Computed values

PBEsol run on MnC2 (P6/mmm), same cell size and shape as MnB2 finished: density of states within about 0.4 eV of the Fermi energy = 0.889 states/eV per atom, highest Γ-point phonon frequency of the simulation cell = 385.5 1/cm, maximum spin magnetic moment on a single atom = 1.984 μB
HSE06 run on AlBiTe2 (C2/c) finished: density of states within about 0.4 eV of the Fermi energy = 0.252 states/eV per atom
HSE12 run on TaSTe (F-43m) finished: density of states within about 0.4 eV of the Fermi energy = 0.491 states/eV per atom
HSE06 run on Mg2BC2 (I4/mmm) finished: density of states within about 0.4 eV of the Fermi energy = 0.163 states/eV per atom, highest Γ-point phonon frequency of the simulation cell = 1492 1/cm
r²SCAN run on InGa5NPBi4 (Pmm2) finished: density of states within about 0.4 eV of the Fermi energy = 0.119 states/eV per atom
PBEsol run on FeCa2BaO5 (Immm) finished: density of states within about 0.4 eV of the Fermi energy = 0.329 states/eV per atom, degree of spin polarisation around EF = -84.06 %
HSE06 run on Al5Cr (P6322) finished: density of states within about 0.4 eV of the Fermi energy = 0.185 states/eV per atom
AM05 run on V2MoNbC2 (P4mm) finished: density of states within about 0.4 eV of the Fermi energy = 0.613 states/eV per atom
AM05 run on Sn2TiWS8 (C2/m) finished: density of states within about 0.4 eV of the Fermi energy = 0.429 states/eV per atom
PBEsol run on Al3N2P (P3m1) finished: density of states within about 0.4 eV of the Fermi energy = 0.068 states/eV per atom, Hill shear modulus = 66.40 GPa, Young's modulus (Voigt–Reuss–Hill average) = 171.7 GPa, elastic stiffness coefficient c11 = 228.4 GPa, elastic stiffness coefficient c12 = 87.59 GPa, elastic stiffness coefficient c13 = 88.26 GPa
r²SCAN+SOC run on ordered Pd2Si0.5Ge0.5 (Imma) finished: density of states within about 0.4 eV of the Fermi energy = 0.185 states/eV per atom, formation energy referenced to the P4/nmm phases of Pd2Si and Pd2Ge = 4.561 meV/atom
r²SCAN run on Pb3La (R-3m) (remark: doubtful) finished: density of states within about 0.4 eV of the Fermi energy = 0.640 states/eV per atom
BEEF-vdW run on AuGeSb (P3m1) finished: density of states within about 0.4 eV of the Fermi energy = 0.523 states/eV per atom
LDA run on Mo2Ti2S5Te3 (P3m1), uniaxial strain ∥ [1-100]: +1.5% finished: density of states within about 0.4 eV of the Fermi energy = 0.481 states/eV per atom
r²SCAN run on Al6Cu2RhPt3 (I4mm) finished: density of states within about 0.4 eV of the Fermi energy = 0.326 states/eV per atom
optPBE-vdW run on ordered Hf1.25Zr0.75S (Cm) finished: density of states within about 0.4 eV of the Fermi energy = 0.361 states/eV per atom, formation energy referenced to the P-3m1 phases of Zr2S and Hf2S = 0.088 meV/atom
r²SCAN run on CoFe4Zr (R3m) finished: density of states within about 0.4 eV of the Fermi energy = 0.651 states/eV per atom, degree of spin polarisation around EF = -42.85 %, highest Γ-point phonon frequency of the simulation cell = 394.6 1/cm, maximum spin magnetic moment on a single atom = 3.113 μB, formation energy referenced to the F-43m phases of ZrCo5 and ZrFe5 = -30.01 meV/atom
r²SCAN run on Ag2B (Immm) finished: density of states within about 0.4 eV of the Fermi energy = 0.405 states/eV per atom, highest Γ-point phonon frequency of the simulation cell = 299.3 1/cm
r²SCAN+rVV10 run on Rh6Li3Si2Ge (Immm) finished: density of states within about 0.4 eV of the Fermi energy = 0.238 states/eV per atom, formation energy referenced to the Fm-3m phases of LiRh2Ge and LiRh2Si = 2.218 meV/atom
HSE06 run on Al6Rh4NbTa (I4/mmm) finished: density of states within about 0.4 eV of the Fermi energy = 0.275 states/eV per atom
HSE06 run on CoNiGaHg (Pmmm) finished: density of states within about 0.4 eV of the Fermi energy = 0.370 states/eV per atom, highest Γ-point phonon frequency of the simulation cell = 256.4 1/cm
PBEsol run on Ru3Mn3Nb2TaTi3 (Cmm2) finished: density of states within about 0.4 eV of the Fermi energy = 0.373 states/eV per atom, Hill shear modulus = 103.5 GPa, Young's modulus (Voigt–Reuss–Hill average) = 271.0 GPa, highest Γ-point phonon frequency of the simulation cell = 341.8 1/cm, formation energy referenced to the P4mm phases of TiNbMnRu and TiTaMnRu = 0.18 meV/atom, Poisson's ratio (Voigt–Reuss–Hill average) = 0.309
r²SCAN+SOC run on Sr2Pt2Ga (C2/m) finished: density of states within about 0.4 eV of the Fermi energy = 0.413 states/eV per atom
HISS run on Zn2Ni3CoSc6 (I4mm) (remark: doubtful: the cells may be in different spin or electronic states, so their differences needn't come from the stated change) finished: density of states within about 0.4 eV of the Fermi energy = 0.447 states/eV per atom, formation energy referenced to the P4/mmm phases of Sc3Co2Zn and Sc3Ni2Zn = 101.1 meV/atom
WC run on FeNa2Br4 (Cmmm) finished: density of states within about 0.4 eV of the Fermi energy = 0.448 states/eV per atom, degree of spin polarisation around EF = -99.99 %, maximum spin magnetic moment on a single atom = 3.385 μB
HSE06 run on Nb6C2N (P312) finished: density of states within about 0.4 eV of the Fermi energy = 0.291 states/eV per atom, Hill shear modulus = 135.7 GPa, Young's modulus (Voigt–Reuss–Hill average) = 349.3 GPa, highest Γ-point phonon frequency of the simulation cell = 668.9 1/cm, formation energy referenced to the P-31m phases of Nb2N and Nb2C = -14.84 meV/atom, Poisson's ratio (Voigt–Reuss–Hill average) = 0.287
PBEsol run on Ca4N4SeS (C2) finished: density of states within about 0.4 eV of the Fermi energy = 0.539 states/eV per atom, Hill shear modulus = 26.03 GPa, Young's modulus (Voigt–Reuss–Hill average) = 67.20 GPa, highest Γ-point phonon frequency of the simulation cell = 1570 1/cm, formation energy referenced to the C2/c phases of Ca2N2S and Ca2N2Se = 2.666 meV/atom, Poisson's ratio (Voigt–Reuss–Hill average) = 0.291
HSE06 run on Ga6N2SbAs3 (P1) finished: density of states within about 0.4 eV of the Fermi energy = 0.028 states/eV per atom, formation energy referenced to the Imm2 phases of Ga3NAs2 and Ga3NSb2 = 17.02 meV/atom
r²SCAN+rVV10 run on CoWVTi (Imm2) finished: density of states within about 0.4 eV of the Fermi energy = 0.655 states/eV per atom
PBEsol run on Pb3Sn2Si3 (Amm2) finished: density of states within about 0.4 eV of the Fermi energy = 0.237 states/eV per atom, highest Γ-point phonon frequency of the simulation cell = 365.3 1/cm
r²SCAN+SOC run on Ta3NbTi2N6 (R3) finished: density of states within about 0.4 eV of the Fermi energy = 0.390 states/eV per atom
r²SCAN run on Au6Sb3TeSe2 (Cm) finished: density of states within about 0.4 eV of the Fermi energy = 0.380 states/eV per atom, highest Γ-point phonon frequency of the simulation cell = 151.9 1/cm, formation energy referenced to the R3m phases of Au2SbTe and Au2SbSe = 3.013 meV/atom